Computed values

| Formula | Case | Method | Remark | Result |
|---|---|---|---|---|
| bare θ-TaN(0001), ending in Ta | surface Ta atom (bonded to 3 N, and to C of the adsorbate; level with the adsorbate-free surface's top heavy atom) beside reacted HCOOH (split into CH2O (on Ta) and O (on Ta)), surface coverage 1.12 nm⁻² | r²SCAN ΔSCF on r²SCAN+rVV10 geometries | its lab check passed, but had no case like this; the surface is metastable, as it has a lower form; its calibration, in a metal, may not carry over; other products may be lower | EB(Ta 4f7/2) (EF = 0, calibrated to one experimental line) 22.46 eV |
| OH-terminated amorphous Ta2O5 (4.7 OH nm⁻²) | surface Ta atom (bonded to 5 O, and to N of the adsorbate; 3.7 Å below the adsorbate-free surface's top heavy atom) beside intact adsorbed SiMe3(NMe2), surface coverage 0.79 nm⁻² | PBEsol ΔSCF on r²SCAN+rVV10 geometries | its lab check passed, but had no case like this; one small patch, and a learned potential made the glass; the surface is metastable, as it has a lower form; its calibration, in a metal, may not carry over; at best metastable, as a reacted form is lower; less sure for a transition metal in a compound | Ta 4f7/2 binding energy (referenced to the vacuum level of the adsorbate-free surface, calibrated to one measured line) 30.20 eV |
| bare Ta(110) | surface Ta atom (bonded to 10 Ta, and to Cl of the adsorbate; level with the adsorbate-free surface's top heavy atom; one of 3 alike) beside reacted SiMe3Cl (split into C3H9Si (on Ta) and Cl (on Ta)), coverage 0.81 per nm² | RPBE ΔSCF on r²SCAN+rVV10 geometries | its lab check passed, but had no case like this; other products may be lower | EB(Ta 4f7/2) (EF = 0, calibrated to one experimental line) 22.01 eV; binding energy offset of the tantalum 4f7/2 photoemission peak from the substrate's own peak 0.45 eV |
| bare α-Al2O3(0001) | Ta atom (bonded to 5 F, and to 3 O of the surface) of intact adsorbed TaF5, coverage 0.73 per nm² | PBEsol ΔSCF on r²SCAN+rVV10 geometries | its lab check passed, but had no case like this; its calibration, in a metal, may not carry over; less sure, as electrons probably drifted into a level that the hole pulls down; less sure for a transition metal in a compound | Ta 4f7/2 binding energy (referenced to the vacuum level of the adsorbate-free surface, calibrated to one measured line) 32.66 eV |
| hydroxylated anatase TiO2(001) surface (4.7 terminal OH/nm²) | Ta atom (in C8H24N4Ta; bonded to 4 N, and to O of the surface) of the adsorbed product of the step O-H* + Ta(NMe2)5 → O-Ta(NMe2)4* + HNMe2, surface coverage 0.78 nm⁻² | HSE06 ΔSCF on r²SCAN+rVV10 geometries | its lab check passed, but had no case like this; the real surface's full reconstruction is left out; its calibration, in a metal, may not carry over; the product may have lower forms; less sure for a transition metal in a compound | Ta 4f7/2 binding energy (referenced to the vacuum level of the adsorbate-free surface, calibrated to one measured line) 30.42 eV |